Computed values

compound, case, functional, remark, shortest bond from adsorbate Hf to surface Ir [Å]
HfI4 adsorbed on bare Ir(111), "coverage 0.98 per nm², intact", rev-vdW-DF2, "partly dissociated, with a bond stretched by over 18%; at best metastable, as a reacted form is lower in r2SCAN+rVV10", 2.48